When α-sodium molybdate (uniaxially strained by +1% along [001]) is calculated with PET-OMat-S (machine-learned potential), the strain energy is 0.304 meV per atom and the uniaxial stress (tension positive) is 0.692 GPa. When 2H-SnS2 (P-3m1) (-0.8% biaxial strain in the (0001) plane) is calculated with r2SCAN+D3(BJ), the strain energy is 1.615 meV per atom and the average in-plane normal stress (+ tensile, − compressive) is -1.351 GPa. When monoclinic Pb$_{3}$Ti$_{2}$SnO$_{9}$ (Pm) (uniaxially strained by -0.8% along [010]) is calculated with MACE-MPA-0 (machine-learned potential), the strain energy is 0.334 meV per atom and the uniaxial stress (tension positive) is -0.902 GPa. We ran PET-OMat-S+D3(BJ) (machine-learned potential) on orthorhombic MgGeSb$_{2}$ (Pna2$_{1}$) ((001) in-plane biaxial strain of -0.5%) and found that its strain energy is 0.386 meV per atom and its average in-plane normal stress (+ tensile, − compressive) is -0.401 GPa. When rhombohedral antimony ((0001) in-plane biaxial strain of +2.4%) is calculated with DFT (PBEsol), the strain energy is 10.21 meV per atom and the average in-plane normal stress (+ tensile, − compressive) is 2.270 GPa. We ran MACE-MPA-0 (machine-learned potential) on rhombohedral HfZr$_{2}$Nb$_{2}$N$_{5}$ (R3m) (uniaxially strained by -1% along [0001]) and found that its strain energy is 0.829 meV per atom and its uniaxial stress (tension positive) is -2.252 GPa. When tetragonal Pb$_{3}$S$_{2}$Se (I4/mmm) ((001) in-plane biaxial strain of +0.8%) is calculated with SevenNet-l3i5 (machine-learned potential), the strain energy is 1.296 meV per atom and the average in-plane normal stress (+ tensile, − compressive) is 0.920 GPa. When hexagonal Ti$_{4}$InAlO$_{2}$ (P-6m2) ((10-10) in-plane biaxial strain of -1.6%) is calculated with CHGNet 0.3.0 (machine-learned potential), the strain energy is 2.512 meV per atom and the average in-plane normal stress (+ tensile, − compressive) is -1.856 GPa. We ran MACE-MPA-0+D3(BJ) (machine-learned potential) on monoclinic ZrSn$_{3}$S$_{8}$ (C2/m) (uniaxially strained by -0.5% along [010]) and found that its strain energy is 0.212 meV per atom and its uniaxial stress (tension positive) is -0.635 GPa. We ran PET-OMAD-S (machine-learned potential) on rhombohedral InGa$_{4}$P$_{3}$As$_{2}$ (R3m) (+3% strain along the [0001] axis, no transverse cell relaxation) and found that its strain energy is 8.405 meV per atom and its uniaxial stress (tension positive) is 3.958 GPa. When monoclinic ZrNbMo$_{2}$N$_{4}$ (P2/m) ((001) in-plane biaxial strain of +0.75%) is calculated with PET-OMat-S (machine-learned potential), the strain energy is 1.902 meV per atom and the average in-plane normal stress (+ tensile, − compressive) is 3.649 GPa. When orthorhombic HfWO$_{5}$ (Pmm2) ((001) plane strained biaxially by +2%, remaining dimensions unchanged) is calculated with DFT (r2SCAN), the strain energy is 15.87 meV per atom and the average in-plane normal stress (+ tensile, − compressive) is 8.972 GPa. We ran SevenNet-l3i5+D3(BJ) (machine-learned potential) on ZrSnSSe3 (P3m1) (+1.2% biaxial strain in the (0001) plane) and found that its strain energy is 2.525 meV per atom and its average in-plane normal stress (+ tensile, − compressive) is 1.353 GPa. We ran SevenNet-l3i5+D3(BJ) (machine-learned potential) on rhombohedral PbSnAs$_{2}$ (R3m) ((0001) plane strained biaxially by +1.6%, remaining dimensions unchanged) and found that its strain energy is 4.266 meV per atom and its average in-plane normal stress (+ tensile, − compressive) is 1.254 GPa. We ran PET-MAD-S 1.6 (machine-learned potential) on orthorhombic Pt$_{2}$In$_{3}$Al (Cmmm) ((001) in-plane biaxial strain of -4.5%) and found that its strain energy is 38.38 meV per atom and its average in-plane normal stress (+ tensile, − compressive) is -7.664 GPa. We ran BLYP on wurtzite indium(III) antimonide (P6$_{3}$mc) (uniaxially strained by +1.6% along [1-100]) and found that its strain energy is 1.350 meV per atom and its uniaxial stress (tension positive) is 0.723 GPa. When monoclinic In$_{7}$AlN$_{8}$ (Pm) ((001) in-plane biaxial strain of -0.5%) is calculated with PET-OMAD-S (machine-learned potential), the strain energy is 0.613 meV per atom and the average in-plane normal stress (+ tensile, − compressive) is -1.311 GPa. When rhombohedral ScInGa$_{2}$O$_{6}$ (R3) ((0001) in-plane biaxial strain of +0.8%) is calculated with MACE-MPA-0 (machine-learned potential), the strain energy is 1.577 meV per atom and the average in-plane normal stress (+ tensile, − compressive) is 2.792 GPa. We ran PBE+D3(BJ) on monoclinic SbSI (antimony sulfide iodide) (P2$_{1}$/m) (-1.5% strain along the [100] axis, no transverse cell relaxation) and found that its strain energy is 0.892 meV per atom and its uniaxial stress (tension positive) is -0.596 GPa. We ran DFT-LDA on cubic MoCo$_{2}$ (Fd-3m) (uniaxially strained by +0.75% along [001]) (remark: doubtful) and found that its strain energy is 0.626 meV per atom and its uniaxial stress (tension positive) is 2.432 GPa. We ran MACE-MPA-0 (machine-learned potential) on orthorhombic TaNb$_{3}$P$_{4}$ (Pmm2) ((010) plane strained biaxially by +2.4%, remaining dimensions unchanged) and found that its strain energy is 23.33 meV per atom and its average in-plane normal stress (+ tensile, − compressive) is 9.264 GPa. We ran MACE-MPA-0 (machine-learned potential) on Pt3NiGeSi3 (Pm) (+0.75% shear strain between [001] and [010]) and found that its strain energy is 0.164 meV per atom and its τ is 0.467 GPa. We ran WC on B20 cobalt monosilicide (P2$_{1}$3) ((001) in-plane biaxial strain of -3%) and found that its strain energy is 27.50 meV per atom. We ran vdW-DF-cx on rhombohedral HgZnSeTe (R3m) (uniaxially strained by +2% along [11-20]) and found that its strain energy is 1.436 meV per atom and its uniaxial stress (tension positive) is 0.790 GPa.